First-principles data

In3Al3Sb3PAs2 (Cm), at 1.5 GPa
functional: DFT-PBEsol
volume: 27.1 Å³/atom